In3Ga2AsSb4 [Imm2], (100) surface, 4.4 Å film
functional: AM05
IP: 4.65 eV

PbSnSSe [Cm], (010) surface, 6.3 Å film
functional: HSE06
IP: 5.09 eV

InAsS3, neutral vacancy on the S sublattice (next to 1 As and 2 In) in a sheet, supercell of 20 atoms
functional: SCAN
remark: doubtful
IP: 5.69 eV

FeSeS [P213], (001) surface, 5.5 Å film
functional: r2SCAN
IP: 5.08 eV

VBiO3(1 0 0) surface [Pnma, no. 62], 11.2 Å thick film
functional: r2SCAN+rVV10
IP: 3.91 eV

SrCaAg2As2 [P-3m1], (11-20) surface, 11.1 Å film
functional: MS1
IP: 3.65 eV

Eu2PBr [R-3m], (11-20) surface, 4.2 Å film
functional: PBEsol
IP: 2.58 eV

MgZn2Se2Te(1 0 0) surface [Imm2, no. 44], 8.3 Å thick film
functional: PBEsol
IP: 5.73 eV

KAuC2 [P4/mmm], (110) surface, 9.0 Å film
functional: TPSS
IP: 4.80 eV

Sr2IrCuO6(1 0 0) surface [I4/m, no. 87], 5.3 Å thick film
functional: PBEsol+SOC
remark: not the ground state
IP: 4.88 eV

SnPtSSe3 [Cm, no. 8], two-dimensional crystal, 1 monolayer
functional: LDA
remark: doubtful
IP: 5.85 eV

Mg2CuInS4(1 0 0) surface [I-42m, no. 121], 5.6 Å thick film
functional: PBEsol
IP: 4.84 eV

Zn2PAt [I-42d], (110) surface, 4.2 Å film
functional: r2SCAN
IP: 5.88 eV

Sb6S3Se2Te4 [Cm, no. 8], two-dimensional crystal, layer count 2
functional: r2SCAN+rVV10
remark: doubtful
IP: 4.99 eV

Cd2HgS3 [Cmc21], (100) surface, 12.4 Å film
functional: HSE06
IP: 6.42 eV

WTe2 [P-6m2, no. 187], two-dimensional crystal, 1 monolayer
functional: r2SCAN+rVV10
IP: 4.88 eV